{"formula": "YSc5Al6", "sg": "Immm, #71", "xc": "r2SCAN", "C44 [GPa]": 91.0, "C55 [GPa]": 11.3, "C66 [GPa]": 92.2}
{"formula": "NaCe3Se4", "sg": "Pm-3m, #221", "xc": "r2SCAN+rVV10", "enthalpy of formation [eV atom⁻¹]": -2.04}
{"formula": "RbMgUCl6", "sg": "P-31c, #163", "xc": "r2SCAN+U", "magnitude of CQ(Mg) [MHz]": 0.639, "position of the highest-frequency peak in the magnesium NQR spectrum [MHz]": 0.192, "main component Vzz of the EFG tensor at Cl [×10²¹ V/m²]": -4.18, "EFG asymmetry (Cl)": 0.60, "magnitude of CQ(Cl) [MHz]": 8.26, "position of the highest-frequency peak in the chlorine NQR spectrum [MHz]": 4.37}
{"formula": "Ba2Pt3RhO12", "sg": "R-3m, #166", "xc": "r2SCAN", "2p orbital population per O atom (occupied states)": 4.9, "occupied O 2p band centre relative to EF [eV]": -3.32}
{"formula": "K2AuSb", "sg": "Cmcm, #63", "xc": "r2SCAN+rVV10", "bulk modulus [GPa]": 21}
{"formula": "Rb2PtH6", "sg": "Fm-3m", "xc": "r2SCAN", "enthalpy of formation [eV atom⁻¹]": -0.47}
{"formula": "Rb2KCoH6", "sg": "Fm-3m, #225", "xc": "r2SCAN", "density-of-states mass of conduction electrons [m₀]": 1.9, "effective conduction band density of states (300 K) [cm⁻³]": 6.6e+19, "splitting between the lowest and second-lowest conduction bands [eV]": 1.12, "E(VB) − E(VB−1) [eV]": 0.00}
{"formula": "MnAl2Te4", "sg": "I-4, #82", "xc": "r2SCAN+rVV10", "enthalpy of formation [eV atom⁻¹]": -0.55}